DFT results

Task: estimate the GW (G0W0 from HSE06) result for ordered CuIn0.5Al0.5O2 (space group #12).
Answer: calculated E_g 2.8 eV

Q: What does optPBE-vdW give for CaF2-type nickel disilicide?
A: The wavenumber of the lowest-lying optical phonon at the Brillouin zone centre (negative if imaginary) is 284.8 cm^-1.